Calculated properties

We ran HSE06 ΔSCF on r2SCAN+rVV10 geometries on a surface Al atom (bonded to F and 3 O, and to 2 F of the adsorbate; 3.4 Å below the adsorbate-free surface's top heavy atom) beside intact adsorbed WF6 on amorphous Al2O3 with 7.2 F per nm² (coverage 0.90 per nm²) (remark: its lab check passed, but had no case like this; one small patch, and a learned potential made the glass; the surface is metastable, as it has a lower form; its calibration, in a metal, may not carry over; a bond of the surface opens) and found that its binding energy Eb of the aluminum 2p3/2 level with respect to the vacuum level of the surface without adsorbates (calibrated to one measured line) is 81.54 eV.